Q: What does r2SCAN give for Ru2O3F3 [R-3]?
A: The mean Ru on-site force constant is 530 N/m, the mean O on-site force constant is 236 N/m and the mean F on-site force constant is 119 N/m.

Q: What does HSE06 + spin-orbit coupling give for SnGeTe$_{2}$ [R3m, #160]?
A: The thermopower S (undoped, a direction, 300 K) is 7 μV K⁻¹, the thermopower S (undoped, a direction, 600 K) is -36 μV K⁻¹, the thermopower S (undoped, a direction, 900 K) is -49 μV K⁻¹, the intrinsic S$_{cc}$(300 K) is -195 μV K⁻¹, the intrinsic S$_{cc}$(600 K) is -210 μV K⁻¹ and the intrinsic S$_{cc}$(900 K) is -206 μV K⁻¹.

Q: What does r2SCAN give for BiTeO4 [Cc]?
A: The highest longitudinal-optic (LO) polar mode frequency is 749 cm^-1.

Q: What does r2SCAN give for TlYbS$_{2}$ [R$\bar{3}$m, #166] (at 300 K)?
A: The a-axis lattice thermal conductivity of a single 100 nm grain is 1.9 W/mK, the lattice thermal conductivity along the b axis within a single 100 nm grain is 1.9 W/mK and the lattice thermal conductivity along the c axis within a single 100 nm grain is 0.73 W/mK.